Simulation summary

1. Bi2Si3O9 (P63/m): SevenNet-0 (machine-learned potential) formation energy -2.31 eV per atom
2. Sn3S4Se2 (C2/m), sheet, 1 layer: SevenNet-l3i5+D3(BJ) (machine-learned potential) formation energy -0.40 eV per atom
3. NiI3 (R-3): rVV10 formation energy -0.48 eV per atom
4. VHf3NbC5 (Imm2): DFT (PBEsol) formation energy -0.77 eV per atom
5. V4CuAgGa2 (Pm): hybrid DFT (HSE06) formation energy -0.09 eV per atom
6. RbMnVBr6 (P312): PET-OMat-S (machine-learned potential) formation energy -1.21 eV per atom
7. Ni2InSnBi2 (P42/mcm): DFT (LDA) (remark: doubtful: it includes the strain energy of another functional's geometry) formation energy 0.06 eV per atom
8. BaPd2Ge (P63/mmc): DFT (PBEsol) formation energy -0.65 eV per atom
9. Cu2SiSe3 (Imm2): vdW-DF3-opt1 (remark: doubtful: it includes the strain energy of another functional's geometry) formation energy -0.25 eV per atom
10. CoRh3Cu4Al8 (Imm2): DFT (PBEsol) formation energy -0.63 eV per atom
11. Mg2Cd3Se2Te3 (I-4m2): optPBE-vdW (remark: doubtful: it includes the strain energy of another functional's geometry) formation energy -0.69 eV per atom
12. VRu2Zn (P4/mmm): r2SCAN+SOC formation energy -0.30 eV per atom
13. RhIn2 (Fm-3m): PET-MAD-S 1.6 (machine-learned potential) formation energy -0.41 eV per atom
14. IrPdSi2 (Pmc21): OFR2 (remark: doubtful: it includes the strain energy of another functional's geometry) formation energy -0.65 eV per atom
15. NiTeS (P3m1), sheet, 1 layer: r2SCAN+D3(BJ) formation energy -0.13 eV per atom
16. Pt2ZnSi2 (C2/m): DFT (LDA) formation energy -0.49 eV per atom
17. Sc4Pd4SnPb (P4/m): LAK (remark: doubtful: it includes the strain energy of another functional's geometry) formation energy -0.70 eV per atom
18. Ca3InO (Pm-3m): DFT (r2SCAN) formation energy -1.58 eV per atom
19. Mg4Pd3In (P4/mmm): hybrid DFT (HSE06) formation energy -0.68 eV per atom
20. Hf6Ga2N (P-3m1): r2SCAN+D3(BJ) formation energy -0.65 eV per atom
21. Pb5Se3Te2 (Immm): DFT (PBEsol) formation energy -0.45 eV per atom
22. WSnS2Te2 (Cm): r2SCAN+rVV10 formation energy -0.17 eV per atom
23. Sc2Ge2Se5 (Cm): PET-OMat-S (machine-learned potential) formation energy -1.00 eV per atom
24. Rh2CoSe6 (C2/m): DFT (r2SCAN) formation energy -0.43 eV per atom
25. Hf2Al5Ga (C222): hybrid DFT (HSE06) (remark: doubtful: it includes the strain energy of another functional's geometry) formation energy -0.44 eV per atom
26. Ca6TiO8 (Fm-3m): MS-PBEl (remark: doubtful: it includes the strain energy of another functional's geometry) formation energy -2.98 eV per atom
27. CoNiCu6 (R3m): PET-OMat-S (machine-learned potential) formation energy 0.02 eV per atom
28. CdZn5Te6 (Cm): DFT (r2SCAN) formation energy -0.55 eV per atom
29. Hf3RhPd2Al3 (P-62m): hybrid DFT (HSE06) (remark: doubtful: it includes the strain energy of another functional's geometry) formation energy -0.91 eV per atom
30. MgCoGe (P4/nmm): DFT (PBEsol) formation energy -0.33 eV per atom
31. Nb3Mo2CrC2N4 (Cm): DFT (r2SCAN) (remark: doubtful: it includes the strain energy of another functional's geometry) formation energy -0.58 eV per atom
32. SnSi2Ge6C (Cm): DFT (PBEsol) formation energy 0.24 eV per atom